Relaxed structures from a DFT study of C on Si's site at the Si core of the basal 90° Shockley partial in SiC (P63mc)

They can include metastable forms and reference structures, such as a clean host or a free molecule. Learned potentials proposed many of the starting structures, and made any amorphous part.

The defect in the dipole's cell (C449Si447, charge +1, net moment 1 μB), relaxed in r2SCAN:
896
Lattice="19.5527 -20.1928 -1.5565 17.7566 20.1928 1.5522 0 0 12.3107" pbc="T T T"
Si 8.973 -2.387 -0.185
C 8.889 -5.505 -0.063
C 17.566 -17.964 -0.018
Si 19.363 -17.342 -0.011
C 19.45 -15.449 -0.012
Si 15.939 -14.792 -0.012
Si 21.241 -14.824 -0.012
C 15.969 -12.904 -0.011
C 21.282 -12.921 -0.014
Si 14.207 -12.271 -0.011
Si 19.511 -12.288 -0.012
Si 24.852 -12.311 -0.02
C 14.205 -10.4 -0.012
C 19.52 -10.395 -0.012
C 24.865 -10.397 -0.014
Si 12.429 -9.789 -0.014
Si 17.742 -9.765 -0.011
Si 23.084 -9.756 -0.012
Si 28.432 -9.76 -0.016
C 12.411 -7.916 -0.019
C 17.721 -7.872 -0.01
C 23.078 -7.842 -0.01
C 28.44 -7.828 -0.01
Si 8.882 -7.354 -0.035
Si 14.171 -7.282 -0.012
Si 19.49 -7.242 -0.009
Si 24.86 -7.197 -0.009
Si 30.232 -7.203 -0.017
C 14.131 -5.405 -0.008
C 19.439 -5.351 -0.007
C 24.836 -5.277 -0.005
C 30.253 -5.281 -0.022
Si 10.644 -4.887 -0.019
Si 5.406 -4.813 -0.021
Si 15.875 -4.748 -0.006
Si 21.203 -4.709 -0.008
Si 32.072 -4.683 -0.013
Si 26.625 -4.607 0.013
C 10.652 -3.056 -0.009
C 5.487 -2.927 -0.019
C 15.776 -2.857 0.002
C 21.094 -2.812 -0.009
C 32.142 -2.771 -0.019
Si 13.99 -2.254 0.004
Si 3.785 -2.239 0.01
Si 19.271 -2.201 -0.004
Si 24.676 -2.133 0.004
Si 30.351 -2.102 -0.04
C 13.789 -0.366 0.028
C 19.073 -0.314 0
C 35.996 -0.302 -0.007
C 26.583 -2.639 0.054
C 4.048 -0.346 0.07
Si 5.929 0.243 0.122
Si 11.993 0.229 0.072
Si 27.294 0.569 0.228
Si 9.406 0.204 1.202
C 8.07 -3.029 1.362
C 8.968 2.095 1.413
C 20.222 -17.98 1.531
Si 22.035 -17.363 1.535
C 22.116 -15.466 1.528
C 16.803 -15.432 1.526
Si 23.918 -14.852 1.521
Si 18.583 -14.807 1.526
C 13.327 -12.88 1.528
C 18.622 -12.912 1.526
C 23.952 -12.939 1.521
Si 16.857 -12.279 1.526
Si 22.178 -12.296 1.525
C 11.549 -10.411 1.527
C 16.86 -10.397 1.527
C 22.191 -10.394 1.526
C 27.539 -10.407 1.522
Si 9.772 -9.809 1.525
Si 15.085 -9.774 1.527
Si 20.409 -9.762 1.528
Si 25.76 -9.755 1.524
C 9.764 -7.945 1.512
C 15.063 -7.892 1.526
C 20.393 -7.861 1.529
C 25.761 -7.829 1.529
Si 11.529 -7.325 1.526
Si 16.825 -7.256 1.529
Si 22.169 -7.226 1.53
Si 27.545 -7.184 1.531
C 6.255 -5.458 1.516
C 11.509 -5.464 1.529
C 16.774 -5.37 1.532
C 22.124 -5.329 1.531
C 27.55 -5.254 1.54
Si 8.028 -4.878 1.457
Si 13.242 -4.787 1.53
Si 18.528 -4.727 1.532
Si 23.897 -4.678 1.532
Si 29.375 -4.649 1.53
C 2.882 -2.871 1.541
C 13.168 -2.896 1.542
C 18.418 -2.833 1.535
C 23.794 -2.776 1.531
C 29.432 -2.742 1.529
Si 6.37 -2.359 1.526
Si 11.396 -2.311 1.526
Si 16.613 -2.217 1.542
Si 21.953 -2.181 1.531
Si 33.101 -2.17 1.523
C 21.738 -0.293 1.523
C 33.324 -0.275 1.488
Si 19.914 0.329 1.537
Si 35.141 0.339 1.518
Si 29.897 0.423 1.51
Si 25.06 0.533 1.454
C 19.742 2.219 1.542
Si 5.179 2.796 1.544
Si 10.754 2.757 1.515
Si 16.159 2.822 1.547
Si 21.482 2.867 1.542
Si 31.856 2.902 1.542
C 5.247 4.697 1.535
C 10.689 4.66 1.531
C 16.072 4.712 1.543
C 21.407 4.747 1.546
C 31.919 4.783 1.542
Si 7.056 5.307 1.508
Si 12.471 5.316 1.54
Si 17.842 5.355 1.544
Si 28.432 5.462 1.55
C 7.077 7.23 1.526
C 12.444 7.228 1.541
C 17.801 7.25 1.544
C 23.125 7.276 1.548
C 28.428 7.322 1.543
Si 10.655 7.855 1.537
Si 16.014 7.871 1.543
Si 21.345 7.886 1.545
Si 26.654 7.913 1.547
C 10.657 9.775 1.541
C 16.007 9.766 1.544
C 21.331 9.762 1.543
C 26.644 9.772 1.538
Si 14.229 10.404 1.543
Si 19.559 10.396 1.544
Si 24.868 10.381 1.54
C 24.866 12.248 1.535
C 14.249 12.312 1.545
C 19.571 12.286 1.544
Si 16.038 12.931 1.546
Si 21.347 12.898 1.542
C 16.09 14.827 1.548
C 21.387 14.78 1.543
Si 17.887 15.45 1.549
Si 27.635 -2.098 1.598
C 11.157 -0.421 1.593
C 1.334 -0.317 1.55
C 16.401 -0.331 1.559
Si 3.146 0.302 1.567
Si 14.575 0.285 1.583
C 3.348 2.194 1.55
C 14.388 2.178 1.551
C 30.074 2.3 1.556
C 24.944 2.36 1.554
Si 26.686 2.994 1.616
C 26.673 4.84 1.574
Si 23.156 5.4 1.552
C 17.996 17.347 1.555
Si 16.247 17.996 1.551
C 28.053 -0.223 1.724
C 6.742 -0.523 1.758
C 8.275 -0.527 2.471
Si 8.806 -2.358 2.905
Si 8.882 -7.341 3.046
C 8.878 -5.481 3.02
Si 10.617 -4.832 3.05
C 24.44 -0.245 3.02
C 30.777 -0.245 2.998
Si 32.539 0.367 3.043
Si 7.941 2.719 2.971
C 7.954 4.642 3.026
C 17.565 -17.964 3.063
Si 19.36 -17.341 3.068
C 19.448 -15.448 3.066
Si 15.95 -14.779 3.067
Si 21.239 -14.823 3.065
C 15.976 -12.896 3.067
C 21.281 -12.92 3.064
Si 14.21 -12.274 3.068
Si 19.51 -12.287 3.066
Si 24.854 -12.312 3.058
C 14.207 -10.403 3.067
C 19.52 -10.395 3.067
C 24.867 -10.398 3.063
Si 12.432 -9.794 3.065
Si 17.742 -9.766 3.067
Si 23.084 -9.757 3.066
Si 28.431 -9.758 3.063
C 12.418 -7.927 3.06
C 17.721 -7.873 3.068
C 23.076 -7.845 3.068
C 28.438 -7.824 3.072
Si 14.173 -7.283 3.064
Si 19.49 -7.242 3.069
Si 24.858 -7.201 3.069
Si 30.231 -7.203 3.073
C 14.134 -5.406 3.065
C 19.438 -5.351 3.071
C 24.831 -5.288 3.07
C 30.255 -5.282 3.08
Si 5.407 -4.819 3.065
Si 15.875 -4.746 3.071
Si 21.202 -4.709 3.07
Si 32.08 -4.694 3.072
Si 26.619 -4.623 3.077
C 5.492 -2.941 3.073
C 10.574 -2.937 3.056
C 15.774 -2.853 3.079
C 21.091 -2.814 3.069
C 32.166 -2.796 3.075
C 26.571 -2.687 3.083
Si 3.78 -2.248 3.08
Si 13.981 -2.248 3.086
Si 19.27 -2.201 3.074
Si 24.69 -2.136 3.053
Si 30.396 -2.114 3.066
C 3.967 -0.35 3.11
C 13.705 -0.366 3.14
C 19.066 -0.315 3.07
C 35.978 -0.3 3.071
Si 5.762 0.24 3.146
Si 0.491 0.322 3.091
Si 17.257 0.311 3.084
Si 22.559 0.363 3.059
C 6.066 2.131 3.067
C 11.665 2.12 3.087
C 17.08 2.204 3.082
C 22.371 2.245 3.083
C 32.7 2.257 3.073
Si 13.457 2.783 3.09
Si 18.834 2.843 3.08
Si 24.087 2.924 3.116
Si 34.48 2.873 3.074
Si 29.281 3.009 3.1
C 13.38 4.682 3.081
C 18.748 4.729 3.081
C 24.042 4.79 3.1
C 29.302 4.855 3.084
Si 9.759 5.279 3.065
Si 15.16 5.336 3.083
Si 20.506 5.373 3.084
Si 25.79 5.442 3.112
Si 31.073 5.442 3.083
C 9.758 7.209 3.075
C 15.124 7.239 3.082
C 20.468 7.26 3.083
C 25.774 7.305 3.092
Si 7.978 7.863 3.069
Si 13.334 7.861 3.082
Si 18.685 7.878 3.082
Si 23.998 7.901 3.087
Si 29.312 7.921 3.083
C 13.331 9.769 3.082
C 18.673 9.765 3.082
C 23.985 9.766 3.08
Si 11.552 10.421 3.08
Si 16.899 10.4 3.082
Si 22.212 10.389 3.081
C 11.565 12.347 3.084
C 16.917 12.299 3.084
C 22.216 12.268 3.08
Si 18.698 12.918 3.084
Si 23.99 12.867 3.074
Si 13.363 12.954 3.082
C 18.749 14.808 3.086
C 13.404 14.858 3.083
Si 20.536 15.427 3.084
Si 15.215 15.47 3.086
C 15.313 17.371 3.086
Si 18.904 17.979 3.094
Si 11.823 0.22 3.188
C 27.532 2.383 3.161
Si 27.861 0.579 3.472
Si 8.338 0.213 4.293
C 8.056 -3.007 4.496
Si 29.956 0.544 4.477
C 8.796 2.081 4.503
C 20.222 -17.978 4.606
Si 22.032 -17.36 4.61
C 22.115 -15.464 4.603
C 16.801 -15.434 4.605
Si 18.582 -14.809 4.606
Si 23.917 -14.85 4.596
C 13.323 -12.888 4.606
C 18.622 -12.913 4.605
C 23.952 -12.938 4.596
Si 16.857 -12.279 4.606
Si 22.177 -12.296 4.602
C 11.55 -10.412 4.604
C 16.86 -10.396 4.606
C 22.191 -10.394 4.604
C 27.538 -10.408 4.599
Si 9.773 -9.809 4.599
Si 15.085 -9.773 4.605
Si 20.409 -9.761 4.606
Si 25.76 -9.754 4.603
C 9.765 -7.947 4.584
C 15.063 -7.89 4.605
C 20.393 -7.859 4.607
C 25.759 -7.828 4.608
Si 11.528 -7.322 4.59
Si 16.824 -7.255 4.607
Si 22.17 -7.224 4.608
Si 27.541 -7.177 4.614
C 6.256 -5.464 4.597
C 11.507 -5.458 4.582
C 16.774 -5.37 4.609
C 22.127 -5.325 4.609
C 27.53 -5.238 4.628
Si 8.019 -4.868 4.556
Si 13.248 -4.798 4.604
Si 18.528 -4.726 4.61
Si 23.904 -4.672 4.61
Si 29.335 -4.605 4.608
C 2.884 -2.865 4.62
C 13.183 -2.917 4.614
C 18.418 -2.832 4.613
C 23.814 -2.767 4.603
C 29.329 -2.63 4.604
Si 11.415 -2.364 4.627
Si 6.374 -2.3 4.609
Si 16.615 -2.217 4.617
Si 21.955 -2.177 4.606
Si 33.112 -2.173 4.607
C 1.347 -0.317 4.639
C 16.416 -0.331 4.623
C 21.707 -0.295 4.584
C 33.326 -0.278 4.604
Si 14.601 0.287 4.641
Si 19.9 0.328 4.604
Si 35.139 0.34 4.615
Si 25.136 0.387 4.632
C 3.361 2.188 4.634
C 14.404 2.18 4.623
C 19.731 2.219 4.618
C 24.969 2.28 4.644
C 30.139 2.39 4.621
Si 10.685 2.684 4.599
Si 5.199 2.781 4.627
Si 16.167 2.825 4.622
Si 21.47 2.866 4.622
Si 31.891 2.94 4.617
C 10.656 4.62 4.61
C 5.254 4.687 4.615
C 16.077 4.714 4.62
C 21.402 4.748 4.623
C 31.939 4.81 4.618
Si 7.063 5.294 4.588
Si 12.454 5.296 4.617
Si 17.844 5.356 4.621
Si 23.148 5.412 4.63
Si 28.43 5.45 4.635
C 7.08 7.223 4.604
C 12.436 7.217 4.618
C 17.802 7.251 4.621
C 23.121 7.284 4.625
C 28.429 7.315 4.624
Si 10.652 7.856 4.614
Si 16.015 7.871 4.62
Si 21.343 7.888 4.623
Si 26.654 7.91 4.631
C 10.657 9.776 4.618
C 16.007 9.766 4.621
C 21.329 9.764 4.621
C 26.643 9.769 4.618
Si 14.229 10.406 4.62
Si 19.558 10.396 4.621
Si 24.869 10.382 4.618
C 14.248 12.315 4.621
C 19.57 12.286 4.622
C 24.867 12.252 4.612
Si 16.038 12.932 4.622
Si 21.346 12.897 4.62
C 16.089 14.828 4.624
C 21.386 14.778 4.621
Si 17.886 15.452 4.625
C 17.993 17.351 4.631
Si 16.241 17.996 4.628
Si 27.387 -2.069 4.685
C 6.591 -0.403 4.688
Si 3.172 0.297 4.666
Si 26.676 2.974 4.693
C 26.669 4.829 4.656
C 11.027 -0.534 4.837
C 26.911 -0.235 4.839
C 9.484 -0.555 5.513
Si 8.973 -2.387 5.97
C 17.569 -17.965 6.141
Si 19.364 -17.342 6.146
C 19.451 -15.449 6.145
Si 15.939 -14.792 6.143
Si 21.241 -14.824 6.144
C 15.97 -12.904 6.144
C 21.282 -12.921 6.142
Si 14.206 -12.274 6.144
Si 19.511 -12.288 6.143
Si 24.852 -12.311 6.135
C 14.204 -10.402 6.143
C 19.52 -10.395 6.144
C 24.865 -10.398 6.141
Si 12.43 -9.789 6.142
Si 17.743 -9.765 6.145
Si 23.084 -9.756 6.143
Si 28.432 -9.761 6.139
C 12.412 -7.916 6.137
C 17.721 -7.872 6.145
C 23.076 -7.843 6.146
C 28.44 -7.829 6.146
Si 8.882 -7.354 6.12
Si 14.171 -7.281 6.144
Si 19.49 -7.241 6.146
Si 24.858 -7.198 6.148
Si 30.231 -7.203 6.138
C 8.889 -5.505 6.092
C 14.131 -5.405 6.147
C 19.438 -5.35 6.148
C 30.253 -5.282 6.135
Si 10.644 -4.887 6.136
Si 5.406 -4.813 6.134
Si 15.876 -4.748 6.149
Si 21.202 -4.708 6.148
Si 32.074 -4.686 6.143
C 10.653 -3.056 6.147
C 5.486 -2.926 6.136
C 21.091 -2.811 6.147
C 32.148 -2.778 6.139
Si 30.359 -2.105 6.128
C 24.24 -0.264 6.114
C 35.99 -0.302 6.148
C 30.592 -0.212 6.092
Si 22.497 0.351 6.137
Si 32.471 0.376 6.13
C 11.693 2.121 6.142
Si 7.952 2.722 6.09
C 7.957 4.645 6.125
Si 9.759 5.283 6.144
Si 7.978 7.863 6.146
C 24.831 -5.282 6.154
Si 26.619 -4.61 6.195
C 15.778 -2.856 6.157
Si 13.991 -2.254 6.159
Si 3.785 -2.239 6.165
Si 19.27 -2.198 6.152
Si 24.647 -2.119 6.174
C 13.791 -0.366 6.184
C 4.048 -0.346 6.225
C 19.067 -0.313 6.155
Si 11.994 0.229 6.227
Si 0.487 0.323 6.166
Si 17.249 0.311 6.167
C 6.096 2.14 6.183
C 17.076 2.203 6.164
C 22.354 2.244 6.156
C 27.526 2.344 6.236
C 32.692 2.258 6.154
Si 13.469 2.795 6.154
Si 18.831 2.841 6.161
Si 24.072 2.931 6.164
Si 34.477 2.869 6.157
Si 29.274 2.95 6.179
C 13.385 4.688 6.156
C 18.747 4.728 6.161
C 24.035 4.796 6.164
C 29.296 4.819 6.169
Si 15.163 5.339 6.157
Si 20.505 5.372 6.163
Si 25.792 5.424 6.195
Si 31.066 5.429 6.16
C 9.759 7.212 6.152
C 15.126 7.24 6.158
C 20.467 7.26 6.162
C 25.776 7.294 6.175
Si 13.335 7.86 6.156
Si 18.685 7.878 6.161
Si 23.999 7.897 6.166
Si 29.312 7.92 6.161
C 13.333 9.767 6.157
C 18.673 9.765 6.16
C 23.986 9.764 6.158
Si 11.554 10.416 6.158
Si 16.898 10.4 6.16
Si 22.213 10.388 6.159
C 11.57 12.337 6.161
C 16.916 12.299 6.161
C 22.217 12.267 6.158
Si 18.698 12.919 6.161
Si 23.991 12.864 6.153
Si 13.366 12.951 6.163
C 18.749 14.81 6.163
C 13.41 14.852 6.166
Si 20.536 15.43 6.163
Si 15.218 15.468 6.165
C 15.32 17.368 6.167
Si 18.905 17.98 6.173
C 26.567 -2.665 6.264
Si 5.928 0.243 6.277
Si 27.189 0.538 6.597
Si 9.406 0.204 7.357
C 8.07 -3.028 7.517
Si 8.028 -4.878 7.612
Si 25.082 0.527 7.569
C 8.969 2.095 7.568
C 20.224 -17.98 7.688
Si 22.035 -17.363 7.691
C 22.116 -15.466 7.684
C 16.802 -15.433 7.682
Si 23.918 -14.852 7.677
Si 18.582 -14.808 7.682
C 13.324 -12.887 7.683
C 18.621 -12.912 7.682
C 23.952 -12.939 7.676
Si 16.856 -12.281 7.682
Si 22.178 -12.296 7.68
C 11.549 -10.412 7.681
C 16.86 -10.398 7.682
C 22.191 -10.394 7.682
C 27.539 -10.407 7.677
Si 9.773 -9.808 7.679
Si 15.085 -9.775 7.682
Si 20.408 -9.762 7.683
Si 25.76 -9.755 7.68
C 9.765 -7.944 7.667
C 15.064 -7.892 7.681
C 20.392 -7.862 7.685
C 25.761 -7.831 7.685
Si 11.529 -7.324 7.681
Si 16.825 -7.256 7.684
Si 22.167 -7.227 7.685
Si 27.547 -7.188 7.689
C 6.255 -5.457 7.671
C 11.509 -5.464 7.685
C 16.774 -5.37 7.688
C 22.119 -5.33 7.688
C 27.554 -5.265 7.703
Si 13.242 -4.786 7.685
Si 18.528 -4.726 7.688
Si 23.891 -4.678 7.69
Si 29.374 -4.645 7.685
C 2.882 -2.871 7.696
C 13.169 -2.896 7.697
C 18.418 -2.832 7.692
C 23.778 -2.783 7.695
C 29.437 -2.737 7.689
Si 6.37 -2.359 7.681
Si 11.396 -2.311 7.682
Si 16.614 -2.216 7.698
Si 21.942 -2.177 7.692
Si 33.106 -2.172 7.681
C 11.158 -0.421 7.748
C 1.333 -0.317 7.705
C 16.403 -0.331 7.717
C 21.704 -0.294 7.692
C 33.33 -0.278 7.662
Si 3.145 0.302 7.722
Si 14.576 0.285 7.74
Si 19.903 0.328 7.7
Si 35.143 0.338 7.681
Si 29.895 0.415 7.707
C 3.348 2.194 7.705
C 14.388 2.178 7.707
C 19.733 2.219 7.7
C 30.091 2.297 7.712
C 24.917 2.375 7.713
Si 5.179 2.796 7.699
Si 10.754 2.757 7.67
Si 16.159 2.821 7.703
Si 21.474 2.865 7.698
Si 31.859 2.901 7.697
C 5.247 4.697 7.69
C 10.689 4.66 7.686
C 16.073 4.712 7.699
C 21.402 4.747 7.703
C 31.921 4.782 7.697
Si 7.056 5.307 7.663
Si 12.471 5.316 7.695
Si 17.842 5.355 7.7
Si 23.15 5.403 7.709
Si 28.429 5.451 7.705
C 7.077 7.23 7.681
C 12.445 7.228 7.696
C 17.801 7.25 7.699
C 23.121 7.279 7.704
C 28.426 7.315 7.698
Si 10.655 7.854 7.693
Si 16.014 7.87 7.699
Si 21.344 7.887 7.701
Si 26.654 7.913 7.706
C 10.657 9.774 7.696
C 16.007 9.766 7.699
C 21.33 9.763 7.698
C 26.645 9.772 7.695
Si 14.229 10.403 7.698
Si 19.558 10.396 7.699
Si 24.868 10.381 7.696
C 24.866 12.248 7.691
C 14.249 12.311 7.7
C 19.571 12.287 7.699
Si 16.038 12.931 7.701
Si 21.346 12.898 7.697
C 16.09 14.826 7.703
C 21.386 14.78 7.698
Si 17.887 15.451 7.704
C 17.995 17.348 7.709
Si 16.246 17.995 7.706
Si 27.657 -2.047 7.814
Si 26.683 2.931 7.787
C 26.68 4.804 7.75
C 6.742 -0.523 7.913
C 28.137 -0.148 8.111
C 8.276 -0.527 8.626
Si 8.806 -2.358 9.061
Si 7.941 2.719 9.127
C 17.565 -17.964 9.22
Si 19.361 -17.341 9.224
C 19.448 -15.448 9.222
Si 15.944 -14.784 9.22
Si 21.239 -14.823 9.221
C 15.973 -12.9 9.221
C 21.28 -12.92 9.219
Si 14.208 -12.276 9.222
Si 19.51 -12.288 9.221
Si 24.854 -12.313 9.213
C 14.206 -10.404 9.221
C 19.52 -10.396 9.222
C 24.867 -10.399 9.219
Si 12.432 -9.794 9.219
Si 17.742 -9.766 9.222
Si 23.084 -9.757 9.221
Si 28.433 -9.761 9.219
C 12.418 -7.927 9.215
C 17.72 -7.874 9.223
C 23.077 -7.845 9.223
C 28.441 -7.829 9.228
Si 8.882 -7.341 9.201
Si 14.173 -7.283 9.219
Si 19.489 -7.242 9.224
Si 24.858 -7.201 9.223
Si 30.232 -7.204 9.227
C 8.878 -5.481 9.175
C 14.134 -5.406 9.22
C 19.436 -5.352 9.227
C 24.832 -5.288 9.225
C 30.258 -5.283 9.233
Si 5.407 -4.819 9.22
Si 10.617 -4.831 9.205
Si 15.875 -4.746 9.227
Si 21.2 -4.71 9.227
Si 32.082 -4.694 9.226
Si 26.621 -4.622 9.231
C 5.492 -2.941 9.228
C 10.574 -2.937 9.212
C 15.774 -2.853 9.234
C 21.087 -2.815 9.231
C 32.172 -2.796 9.23
C 26.567 -2.689 9.243
Si 3.78 -2.248 9.235
Si 13.981 -2.248 9.241
Si 19.269 -2.201 9.233
Si 24.686 -2.126 9.202
Si 30.406 -2.108 9.22
C 19.065 -0.315 9.237
C 35.985 -0.301 9.23
C 24.426 -0.244 9.156
C 30.777 -0.241 9.186
Si 0.494 0.321 9.248
Si 17.257 0.312 9.246
Si 22.572 0.36 9.206
Si 32.536 0.367 9.216
C 6.066 2.131 9.222
C 11.665 2.12 9.242
C 17.079 2.204 9.24
C 22.365 2.244 9.24
C 32.7 2.256 9.231
Si 13.457 2.783 9.246
Si 18.832 2.843 9.237
Si 34.479 2.872 9.232
Si 29.272 2.988 9.238
C 7.954 4.642 9.181
C 13.38 4.681 9.236
C 18.747 4.729 9.239
C 29.294 4.839 9.236
Si 9.759 5.279 9.22
Si 15.16 5.335 9.238
Si 20.505 5.373 9.24
Si 31.068 5.432 9.234
C 9.758 7.209 9.23
C 15.124 7.239 9.238
C 20.467 7.26 9.24
C 25.774 7.301 9.247
Si 7.978 7.863 9.224
Si 13.334 7.861 9.237
Si 18.685 7.878 9.238
Si 23.997 7.9 9.242
Si 29.311 7.919 9.236
C 13.332 9.769 9.238
C 18.673 9.765 9.238
C 23.985 9.765 9.236
Si 11.553 10.42 9.236
Si 16.898 10.4 9.238
Si 22.212 10.389 9.237
C 11.566 12.346 9.238
C 16.917 12.299 9.239
C 22.217 12.268 9.236
Si 18.698 12.918 9.239
Si 23.99 12.867 9.229
Si 13.364 12.953 9.238
C 18.749 14.809 9.241
C 13.406 14.855 9.238
Si 20.536 15.427 9.24
Si 15.217 15.469 9.241
C 15.317 17.369 9.242
Si 18.904 17.979 9.249
C 3.967 -0.35 9.264
C 13.705 -0.366 9.296
Si 5.762 0.24 9.301
Si 11.823 0.22 9.343
C 27.581 2.194 9.341
Si 24.077 2.933 9.253
C 24.037 4.798 9.257
Si 25.79 5.435 9.262
C 27.943 0.623 9.596
Si 8.338 0.213 10.448
Si 29.841 0.562 10.548
C 9.765 -7.947 10.74
Si 11.528 -7.322 10.745
C 11.507 -5.458 10.738
Si 8.019 -4.869 10.711
C 8.056 -3.007 10.651
C 29.338 -2.638 10.746
C 21.736 -0.296 10.748
Si 25.207 0.412 10.694
C 8.796 2.081 10.658
Si 7.063 5.294 10.743
C 20.223 -17.979 10.761
Si 22.033 -17.36 10.765
C 22.116 -15.464 10.758
C 16.798 -15.435 10.76
Si 18.581 -14.809 10.761
Si 23.917 -14.85 10.752
C 13.324 -12.887 10.762
C 18.621 -12.913 10.76
C 23.952 -12.938 10.752
Si 16.856 -12.281 10.761
Si 22.177 -12.296 10.757
C 11.55 -10.411 10.758
C 16.859 -10.397 10.761
C 22.191 -10.394 10.76
C 27.539 -10.408 10.754
Si 9.773 -9.809 10.754
Si 15.084 -9.773 10.76
Si 20.409 -9.761 10.761
Si 25.76 -9.755 10.758
C 15.062 -7.89 10.759
C 20.394 -7.86 10.763
C 25.761 -7.829 10.762
Si 16.824 -7.256 10.762
Si 22.17 -7.224 10.762
Si 27.543 -7.181 10.766
C 6.256 -5.463 10.752
C 16.773 -5.371 10.765
C 22.128 -5.325 10.764
C 27.535 -5.244 10.775
Si 13.248 -4.798 10.759
Si 18.527 -4.727 10.766
Si 23.904 -4.671 10.762
Si 29.337 -4.608 10.757
C 2.885 -2.865 10.776
C 13.183 -2.917 10.769
C 18.416 -2.834 10.771
C 23.817 -2.765 10.759
Si 11.415 -2.364 10.782
Si 6.374 -2.3 10.764
Si 16.614 -2.218 10.774
Si 21.96 -2.181 10.762
Si 33.116 -2.171 10.762
Si 27.428 -2.028 10.781
C 6.591 -0.403 10.843
C 1.35 -0.317 10.795
C 16.415 -0.331 10.782
C 33.338 -0.279 10.762
C 27.079 -0.121 10.75
Si 3.174 0.297 10.821
Si 14.6 0.287 10.797
Si 19.912 0.329 10.767
Si 35.145 0.339 10.773
C 3.362 2.188 10.789
C 14.404 2.18 10.78
C 19.735 2.219 10.777
C 24.98 2.289 10.776
C 30.112 2.376 10.766
Si 10.684 2.684 10.754
Si 5.199 2.781 10.783
Si 16.167 2.825 10.778
Si 21.474 2.865 10.774
Si 26.699 2.946 10.808
Si 31.875 2.929 10.766
C 10.656 4.62 10.766
C 5.254 4.687 10.77
C 16.077 4.714 10.776
C 21.402 4.748 10.78
C 26.68 4.809 10.791
C 31.93 4.801 10.773
Si 12.454 5.296 10.772
Si 17.844 5.357 10.777
Si 23.147 5.413 10.784
Si 28.432 5.449 10.781
C 7.08 7.222 10.759
C 12.437 7.217 10.773
C 17.802 7.251 10.777
C 23.119 7.285 10.782
C 28.428 7.313 10.778
Si 10.653 7.855 10.77
Si 16.015 7.871 10.776
Si 21.342 7.889 10.779
Si 26.655 7.912 10.78
C 10.657 9.775 10.773
C 16.007 9.766 10.776
C 21.329 9.765 10.776
C 26.644 9.771 10.771
Si 14.229 10.406 10.776
Si 19.557 10.396 10.777
Si 24.869 10.383 10.773
C 14.248 12.315 10.777
C 19.57 12.286 10.777
C 24.867 12.252 10.767
Si 16.038 12.932 10.778
Si 21.345 12.897 10.775
C 16.09 14.828 10.78
C 21.386 14.778 10.776
Si 17.887 15.452 10.781
C 17.995 17.351 10.787
Si 16.244 17.996 10.784
C 11.027 -0.534 10.992
C 9.483 -0.555 11.668
C 24.365 -0.257 12.244
C 30.542 -0.2 12.194
Si 7.952 2.722 12.246
Si 0.49 0.323 12.322
Si 17.251 0.311 12.323
Si 22.541 0.362 12.284
Si 32.457 0.381 12.262
C 6.096 2.14 12.339
C 11.692 2.121 12.298
C 17.078 2.203 12.32
C 22.373 2.245 12.31
C 32.68 2.26 12.305
Si 13.469 2.795 12.309
Si 18.833 2.841 12.317
Si 24.09 2.929 12.299
Si 34.472 2.869 12.31
Si 29.282 2.968 12.325
C 7.957 4.645 12.281
C 13.385 4.688 12.312
C 18.748 4.728 12.317
C 24.043 4.791 12.317
C 29.297 4.827 12.322
Si 9.759 5.282 12.3
Si 15.162 5.339 12.313
Si 20.506 5.372 12.318
Si 25.796 5.43 12.329
Si 31.067 5.431 12.314
C 9.759 7.212 12.307
C 15.125 7.241 12.314
C 20.467 7.259 12.317
C 25.777 7.297 12.319
Si 7.978 7.862 12.301
Si 13.335 7.86 12.311
Si 18.685 7.878 12.316
Si 23.999 7.899 12.318
Si 29.312 7.922 12.314
C 13.333 9.767 12.313
C 18.673 9.765 12.316
C 23.986 9.764 12.313
Si 11.554 10.416 12.313
Si 16.898 10.4 12.316
Si 22.213 10.388 12.314
C 11.571 12.337 12.317
C 16.916 12.299 12.317
C 22.217 12.267 12.313
Si 18.698 12.919 12.317
Si 23.991 12.865 12.308
Si 13.366 12.952 12.318
C 18.749 14.81 12.319
C 13.41 14.854 12.321
Si 20.536 15.43 12.318
Si 15.219 15.468 12.32
C 15.322 17.368 12.324
Si 18.907 17.98 12.329
C 27.527 2.372 12.384
